First-principles data

| Compound | Case | Theory | Remark | Transition-state level on the energy profile, with the gas-phase reactant as zero [eV] |
|---|---|---|---|---|
| (CH3)2NNH2* dissociation into N(CH3)2* and NH2* on Cl-precovered Ru(0001) (5.9 Cl/nm²) | 1.02 nm² cell | RPBE//rev-vdW-DF2 | any barrier to entering the layer is left out | 0.83 |
| bond-breaking step HCOOH* → HCOO* + hydrogen adatom on molybdenum (110) with a preadsorbed (CH3)3CN density of 2.9 nm⁻² | 1.75 nm² cell | RPBE//rev-vdW-DF2 | any barrier to entering the layer is left out | 0.54 |